Task: estimate the HSE06 result for RbYO2 (space group R-3m).
Answer: computed direct band gap 5.33 eV, crystallographic density D_x 5.02 g/cm³ and E_compound − E_competing phases -96 meV per atom

Q: What does HSE06 give for LiSrTaO4 (space group P4/nmm)?
A: The computed direct band gap is 3.96 eV.